First-principles data

Q: What does r²SCAN give for ZnHgS₂ in P6₃mc (at 1.5 GPa)?
A: The a is 3.941 Å, the c-axis length is 26.37 Å, the density is 6.184 g/cm^3, the mean NN distance is 2.371 Å, the shortest bond length from S to its first coordination sphere is 2.298 Å and the longest S–neighbour distance in the first coordination sphere is 2.526 Å.

Q: What does GGA-PBEsol give for InGaSeTe in Cm (-1% biaxial strain in the (100) plane)?
A: The a is 17.89 Å, the b-axis lattice constant is 4.111 Å, the c-axis length is 8.143 Å, the density is 6.677 g/cm^3, the mean NN distance is 2.824 Å and the shortest bond length from Ga to its first coordination sphere is 2.761 Å.

Task: estimate the GGA-PBE result for NbSiC2 in P63mc.
Answer: a 3.223 Å, c-axis length 11.05 Å, density 4.842 g/cm^3 and mean NN distance 1.966 Å

Task: estimate the r²SCAN result for MoW₂N₃ in Amm2 (+2% (001) biaxial strain).
Answer: a 2.935 Å, b-axis lattice constant 2.919 Å, c-axis length 14.68 Å, density 13.35 g/cm^3, mean NN distance 2.195 Å and shortest bond length from Mo to its first coordination sphere 2.229 Å

Q: What does GGA-PBE give for WTa₇C₆Si₂ in Cm (+0.8% uniaxial deformation along [001])?
A: The a is 9.774 Å, the b-axis lattice constant is 4.438 Å, the c-axis length is 10.44 Å, the density is 12.80 g/cm^3, the mean NN distance is 2.156 Å and the shortest bond length from Si to its first coordination sphere is 2.139 Å.

Task: estimate the r²SCAN result for SnGe₆C in P3m1 (+3% uniaxial deformation along [0001]).
Answer: a 3.881 Å, c-axis length 13.24 Å, density 5.447 g/cm^3, mean NN distance 2.313 Å, shortest bond length from Ge to its first coordination sphere 2.023 Å and longest Ge–neighbour distance in the first coordination sphere 2.738 Å

As measured, unstrained AlCuTe2 (chalcopyrite, I-42d) has a = 5.976, c = 11.8 Å (298 K) and a density of 5.5 g/cm³.
Q: What does GGA-PBE give for AlCuTe₂ in I-42d (+1.2% uniaxial deformation along [110])?
A: The a is 6.127 Å, the c-axis length is 12.03 Å, the density is 5.087 g/cm^3, the mean NN distance is 2.618 Å, the shortest bond length from Al to its first coordination sphere is 2.663 Å and the longest Al–neighbour distance in the first coordination sphere is 2.670 Å.

Task: estimate the GGA-PBEsol result for NbTaAsP in Imm2 (-3.6% (010) biaxial strain).
Answer: a 3.226 Å, b-axis lattice constant 3.527 Å, c-axis length 11.03 Å, density 10.05 g/cm^3, mean NN distance 2.505 Å and shortest bond length from P to its first coordination sphere 2.462 Å

Q: What does r²SCAN give for GaIn₃Te₄ in I422 (-1.5% (110) biaxial strain)?
A: The a is 8.445 Å, the c-axis length is 7.078 Å, the density is 6.084 g/cm^3, the mean NN distance is 2.999 Å, the shortest bond length from Te to its first coordination sphere is 2.818 Å and the longest Te–neighbour distance in the first coordination sphere is 2.827 Å.

Q: What does r²SCAN give for SnHf₃O₈ in P-4m2 (at 4 GPa)?
A: The a is 3.544 Å, the c-axis length is 10.39 Å, the density is 9.950 g/cm^3, the mean NN distance is 2.037 Å, the shortest bond length from Hf to its first coordination sphere is 2.033 Å and the longest Hf–neighbour distance in the first coordination sphere is 2.038 Å.

In the lab, unstrained Nb2CAs (MAX phase, P63/mmc) shows a = 3.31, c = 11.9 Å. In the lab, unstrained Nb2CAs (P63/mmc) shows a density of 8.025 g/cm³ (theoretical density from lattice parameters).
Task: estimate the r²SCAN result for Nb₂CAs MAX phase in P6₃/mmc (+0.75% (0001) biaxial strain).
Answer: a 3.369 Å, c-axis length 11.80 Å, density 7.809 g/cm^3, mean NN distance 2.349 Å, shortest bond length from As to its first coordination sphere 2.677 Å and longest As–neighbour distance in the first coordination sphere 2.677 Å

Q: What does GGA-PBEsol give for HfPdCo2Si4 in Pm (at 8 GPa)?
A: The a is 4.245 Å, the b-axis lattice constant is 4.030 Å, the c-axis length is 6.011 Å, the density is 8.327 g/cm^3, the mean NN distance is 2.302 Å and the average distance from the Hf site to its 16 nearest neighbors is 2.894 Å.

Q: What does GGA-PBEsol give for Pb3ZrTi2O9 in Pmm2 (-0.5% biaxial strain in the (001) plane)?
A: The a is 3.938 Å, the b-axis lattice constant is 11.71 Å, the c-axis length is 4.335 Å, the density is 7.912 g/cm^3, the mean NN distance is 2.014 Å and the shortest bond length from Ti to its first coordination sphere is 1.754 Å.

Q: What does PBE+U give for MnZnGeO4 in Pnma?
A: The a is 10.86 Å, the b-axis lattice constant is 6.270 Å and the c-axis length is 5.037 Å.

Task: estimate the GGA-PBEsol result for PdCoGaAl in P4mm (at 2 GPa).
Answer: a 2.869 Å, c-axis length 6.148 Å, density 8.600 g/cm^3, mean NN distance 2.497 Å, shortest bond length from Ga to its first coordination sphere 2.453 Å and longest Ga–neighbour distance in the first coordination sphere 2.869 Å

Q: What does GGA-PBE give for Al₃GaO₆ in R-3?
A: The a is 4.872 Å, the c-axis length is 26.52 Å, the density is 4.508 g/cm^3, the mean NN distance is 1.883 Å, the shortest bond length from Al to its first coordination sphere is 1.876 Å and the longest Al–neighbour distance in the first coordination sphere is 2.027 Å.